When a C atom (in a molecule with no bond to the surface; bonded to H and 2 C; one of 2 alike) of intact adsorbed Ni(acac)2 on α-cristobalite SiO2(101) with 4.9 single silanols per nm² (coverage 0.61 per nm²) is calculated with r2SCAN+rVV10, the internuclear distance of the carbon-hydrogen bond is 1.08 Å, the d(C–C) is 1.39 Å and the height h above the top non-H atom of the adsorbate-free slab is 2.0 Å.

We ran r2SCAN+rVV10 on a C atom (bonded to 2 H, C and Ga; one of 3 alike) of intact adsorbed GaEt3 on dimerized Si(100) (2×1) fully covered by NH2/H pairs, one per dimer, with the NH2 groups in line along one side of the row (θ = 0.85 nm⁻²) and found that its internuclear distance of the carbon-hydrogen bond is 1.10 Å, its d(C–C) is 1.53 Å, its internuclear distance of the carbon-gallium bond is 2.00 Å and its height h above the top non-H atom of the adsorbate-free slab is 1.7 Å.

We ran r2SCAN+rVV10 on a C atom (bonded to 3 H and Al; one of 2 alike) of intact adsorbed AlMe2Cl on bare Si0.5Ge0.5(100), with buckled dimers (p(2×2)) (coverage 0.82 per nm²) (remark: one random arrangement of the alloy; at best metastable, as a reacted form is lower) and found that its internuclear distance of the carbon-hydrogen bond is 1.09 Å, its internuclear distance of the carbon-aluminum bond is 1.95 Å and its height h above the top non-H atom of the adsorbate-free slab is 3.4 Å.